compound & space group & theory & remark & result \\
\hline
MgAlNS & P4/mmm & r2SCAN & doubtful & mean high-frequency relative permittivity 7.250; long-wavelength refractive index n$_∞$ averaged over polarisation directions 2.692 \\
GaNbO4 & P2/c & PET-OMAD-S (machine-learned potential) & without LO-TO splitting & top zone-centre optical mode 795 cm⁻¹ \\